Simulation summary

[a mean-field microkinetic model on RPBE//rev-vdW-DF2 (worse than guessing on published processes)] thermal ALD of PtSi on Si-terminated PtSi(011) (axes b < a < c) from Pt(CH3)3Cp, then Si3H8, doses: 10 Pa for 2 s then 100 Pa for 10 s, with 5 s purges (remark: this model missed its lab check; the model has no sink for the precursor's carbon, so any that stays limits growth; saturation is unsure, as dense layers rebuild the surface; no growth of PtSi; that may be false, as this functional puts deposition too far uphill): net Pt growth per cycle (100 °C) = 0.00 atoms/nm², net Si growth per cycle (100 °C) = 0.00 atoms/nm², net Pt growth per cycle (200 °C) = 0.00 atoms/nm², net Si growth per cycle (200 °C) = 0.00 atoms/nm², net Pt growth per cycle (300 °C) = 0.00 atoms/nm², net Si growth per cycle (300 °C) = 0.00 atoms/nm²